crystal; case; method; remark; result
uncoated AlN(10-10) substrate; ordered monolayer of the phosphonic acid C18H39O3P (R-PO(OH)2 → RPO3H* + H*, R = octadecyl, H* on a surface anion), 4.32 molecules per nm², 2 per cell; BEEF-vdW on rev-vdW-DF2 geometries; "not checked against measurements; protons moved, so the layer isn't quite the equation's product; the molecules pull a cation off the surface, and may etch it"; reaction energy per molecule (from the uncoated surface and the gas, negative if favourable) -6.37 eV
bare Rh(111); ordered monolayer of the thiol C12H10S (R-SH → RS* + ½ H2, R = biphenyl-4-yl), 3.22 molecules per nm², 1 per cell; BEEF-vdW on rev-vdW-DF2 geometries; not checked against measurements; "reaction energy per molecule (from the uncoated surface and the gas, negative if favourable) -1.95 eV; work function of the uncoated surface 5.37 eV"